{"compound": "Sc16Ge11Se", "space_group": "P-4", "method": "r2SCAN", "remark": "the magnetic order is undecided", "max. atomic moment [μ_B]": 0.12, "saturation magnetization [T]": 0.04, "magnitude of the spin polarization at the Fermi level [%]": 64, "energetic preference for ferromagnetism over the lowest-lying alternative ordering [meV per magnetic atom]": 2}
{"compound": "LiBa₇Ca₈(O₂)₁₆", "space_group": "No. 1", "method": "PBE0", "computed electronic band gap [eV]": 2.68}
{"compound": "Fe₈Sn₃Se₁₉", "space_group": "No. 14", "system": "treated as non-magnetic", "method": "r2SCAN+rVV10", "mean atomic volume [Å3/atom]": 18.4}
{"compound": "CaGeWO₆ (310)", "space_group": "No. 33", "method": "r2SCAN", "ionization potential [eV]": 6.93}
{"compound": "SnSiO₄", "space_group": "No. 141", "method": "r2SCAN+rVV10", "net magnetic moment μ [μB per atom]": 0.00}
{"compound": "TmCu₃I₃Br₃", "space_group": "No. 162", "method": "r2SCAN", "modulus of elasticity in shear [GPa]": 7, "Young's modulus of elasticity [GPa]": 17}
{"compound": "LiZn₃GaO₅", "space_group": "No. 33", "method": "HSE06", "formation energy [eV/atom]": -1.76}
{"compound": "WPt₃ (100)", "space_group": "No. 8", "method": "r2SCAN", "specific surface energy [J m-2]": 2.54}